DFT results

formula & system & method & ΔE_ZPE for the forward barrier from the adsorbed state [eV] & ZPE contribution to the barrier height measured from the separated reactants [eV] & zero-point energy correction to the adsorption energy before reaction [eV] & zero-point energy correction to the reaction energy (separated reactants to separated products) [eV] \\
\hline
(101) surface of α-cristobalite SiO2 with 4.9 Q³ silanols per nm² & reaction B-O-H* + SiCl4 → B-O-SiCl3* + HCl (next cycle's ligand exchange; following O-H* + BCl3 → O-BCl2* + HCl and then O-BCl2* + H2O → O-BCl(OH)* + HCl and then O-BCl(OH)* + H2O → O-B(OH)2* + HCl; the grafted B is bonded to one O of the surface), 1.63 nm² cell & r²SCAN+rVV10 & -0.05 & -0.04 & 0.01 & -0.13 \\